At the hybrid DFT (HSE06) level, C on O's site next to Si on Al's site in alpha-Al2O3 (space group R-3c) (charge +1, spin 1, about C1 symmetry, nucleus: Al with 5 O at 1.83 to 2.03 Å and 1 C at 2.14 Å, 2.14 Å from the atom with the most spin) shows a quadrupole coupling eQVzz/h of ²⁷Al of 3.28 MHz, a field-gradient asymmetry η of 0.88, a net spin on the atom (in its Voronoi cell) of 0.038 electrons, a net s spin on the atom (in its PAW sphere) of 0.004 electrons, a net p spin on the atom (in its PAW sphere) of 0.011 electrons and a net d spin on the atom (in its PAW sphere) of 0.008 electrons.
According to r2SCAN on HSE06 geometries, Al_Si–B_Si in orthorhombic N2OSi2 (space group Cmc2_1) (charge -1, spin 1/2, about C1 symmetry, nucleus: Al with 1 O at 1.71 Å and 3 N at 1.80 to 1.90 Å, part of the defect, 1.9 Å from the atom with the most spin) (remark: the sign means little, as η is near 1) has a quadrupole coupling eQVzz/h of ²⁷Al of 5.05 MHz.